{"compound": "RbKAu2Te2", "space_group": "P-3m1, no. 164", "method": "r2SCAN+rVV10", "closest Au–Te contact distance [Å]": 2.71, "closest K–Au contact distance [Å]": 3.60, "closest Rb–Te contact distance [Å]": 3.73}
{"compound": "Y5Cu2Ga", "space_group": "I4/mcm, no. 140", "method": "DFT (r2SCAN)", "nearest-neighbour Cu–Cu distance [Å]": 2.72, "closest Y–Cu contact distance [Å]": 2.92, "closest Y–Ga contact distance [Å]": 3.21}
{"compound": "MnFe3Al2", "space_group": "Cmmm, no. 65", "method": "DFT (r2SCAN)", "closest Mn–Al contact distance [Å]": 2.55, "closest Fe–Al contact distance [Å]": 2.57, "closest Mn–Fe contact distance [Å]": 2.57}
{"compound": "Ir2AuGa2", "space_group": "P4/mbm, no. 127", "method": "DFT (r2SCAN)", "closest Ir–Ga contact distance [Å]": 2.53, "closest Ir–Au contact distance [Å]": 2.78}
{"compound": "CaPaCl6", "space_group": "R-3, no. 148", "method": "r2SCAN+rVV10", "closest Pa–Cl contact distance [Å]": 2.65, "closest Ca–Cl contact distance [Å]": 2.73}
{"compound": "Cs2Pu2Cl7", "space_group": "Cmmm, no. 65", "method": "r2SCAN+rVV10", "closest Pu–Cl contact distance [Å]": 2.86, "closest Cs–Cl contact distance [Å]": 3.33}
{"compound": "Ba2Cu2In", "space_group": "C2/c, no. 15", "method": "DFT (r2SCAN)", "nearest-neighbour Cu–Cu distance [Å]": 2.56, "closest Cu–In contact distance [Å]": 2.88, "closest Ba–Cu contact distance [Å]": 3.32}
{"compound": "TiPTe", "space_group": "Immm, no. 71", "method": "DFT (r2SCAN)", "nearest-neighbour P–P distance [Å]": 2.19, "closest Ti–P contact distance [Å]": 2.56, "closest Ti–Te contact distance [Å]": 2.84}